When a surface Ti atom (bonded to 5 N, and to O of the adsorbate; 0.1 Å below the adsorbate-free surface's top heavy atom; one of 4 alike) beside intact adsorbed Mo(CO)6 on bare TiN(100) (coverage 0.86 per nm²) is calculated with PBEsol ΔSCF on r2SCAN+rVV10 geometries (remark: its lab check passed, but had no case like this), the core-level Ti 2p3/2 binding-energy shift (relative to the substrate's own line) is 0.16 eV.
When a surface Ti atom (bonded to 8 Si, and to Cl and Ti of the adsorbate; level with the adsorbate-free surface's top heavy atom; one of 2 alike) beside reacted TiCl4 (split into Cl3Ti (on Si and Ti) and Cl (on Ti)) on bare C54-TiSi2(001) (coverage 0.64 per nm²) is calculated with RPBE ΔSCF on r2SCAN+rVV10 geometries (remark: its lab check passed, but had no case like this; the thin slab distorts; the surface is metastable, as it has a lower form; other products may be lower), the core-level Ti 2p3/2 binding-energy shift (relative to the substrate's own line) is 0.58 eV.